Computed values

crystal & symmetry & case & functional & result \\
\hline
tetragonal Ag$_{3}$SnTe$_{4}$ & I-42m & 119Sn Mössbauer spectrum & r2SCAN+rVV10 & tin isomer shift referenced to SnO$_{2}$ or CaSnO$_{3}$ 1.99 mm/s; Sn quadrupole splitting 0.02 mm/s; EFG tensor eigenvalue V$_{zz}$ for Sn -0.22 ×10²¹ V/m²; quadrupole asymmetry parameter for tin 0.00 \\
rhombohedral KAgAl$_{2}$Cl$_{8}$ & R-3 & - & HSE06 & theoretical E$_{g}$^dir 5.50 eV; theoretical band gap with SOC 5.31 eV \\
monoclinic Na$_{3}$BiSiO$_{4}$(CO$_{3}$) & P2$_{1}$/m & - & r²SCAN & average electron effective mass 1.20 m_0 \\
CaMnGe2O6 & C2/c & - & r2SCAN+U shifted to the HSE06 gap & optical absorption edge at 1 μm⁻¹ (direct transitions only) 3.80 eV; theoretical excess of the optical onset over the energy gap 0.89 eV; optical absorption edge at 10 μm⁻¹ (direct transitions only) 5.50 eV; coefficient of direct absorption for 589 nm light 0.00 per μm; ideal solar conversion efficiency of a 0.5 micron thick PV cell without phonon-assisted absorption 0.7 % \\